crystal; space group; system; theory; electronic DOS in a window of about ±0.4 eV centered on the Fermi energy [states/eV per atom]
ordered Hf0.125Ti0.875Si; Pm; -2.4% [100] uniaxial strain; PBEsol; 0.395
Hf4Zr3N7; R-3m; -; r2SCAN; 0.299